First-principles data

Formula  Symmetry  Theory  Exciton radius in the hydrogenic Wannier-Mott model [Å]  Excitonic binding energy EB from the Mott–Wannier model [eV]
stannite-type copper zinc germanium sulfide  -  the Wannier-Mott model (on r2SCAN's masses and permittivity)  36.8  0.024
monoclinic aluminum selenide  Cc, No. 9  the Wannier-Mott model (on r2SCAN's masses and permittivity)  16.9  0.076